First-principles data

Compound; Space group; Functional; Result
barium iridium gold germanide Ba₂IrAuGe; #129; DFT (r2SCAN); "field gradient Vzz (Ge) -1.79 ×10²¹ V/m²; field gradient's asymmetry (Ge) 0.00; quadrupole coupling size (Ge) 8.50 MHz; highest NQR line (Ge) 1.42 MHz"
barium aluminum neptunium oxide BaAlNpO₆; #149; DFT (r2SCAN); distance to the next valence band 0.02 eV
C₁₅H₁₃N₅O; #2; r²SCAN+rVV10; "mean Bader basin volume (C) 10.6 Å³; mean Bader basin volume (H) 5.7 Å³; mean Bader basin volume (O) 17.7 Å³; mean Bader basin volume (N) 13.0 Å³"
Ti-Nb compound Ti₅Nb₂; #15; DFT (r2SCAN); "interband ε2 (3 eV) 19; interband ε2 (5 eV) 8.7"